DFT results

With GGA-PBEsol, we obtain for HgPbSn2Te4 (space group P2/m, monoclinic) an incompressibility of 47 GPa.
Calculations on Hf2ZrRh (space group P4/mmm, tetragonal) with HSE yield an incompressibility of 130 GPa.
Calculations on RbBaSbCl6 (space group P312) with PET-OMAD-S+D3(BJ) (machine-learned potential) (remark: doubtful: it relaxed to a cell whose proportions differ from the given one's by over 8%) yield an incompressibility of 16 GPa.
Calculations on NaFeO3 (space group R-3c, rhombohedral) with GGA-PBEsol (remark: not the ground state) yield an incompressibility of 167 GPa.
Calculations on SnSi4Ge2C3 (space group Cm) with PET-MAD-S 1.6 (machine-learned potential) yield an incompressibility of 130 GPa.
Calculations on Ca2Rh3In (space group R-3m, rhombohedral) with GGA-PBEsol yield an incompressibility of 114 GPa.
Calculations on CaPdRhGe2 (space group I-4m2) with HSE yield an incompressibility of 104 GPa.
With GGA-PBEsol, we obtain for Mg2Pb2SnS5 (space group R3m) an incompressibility of 66 GPa.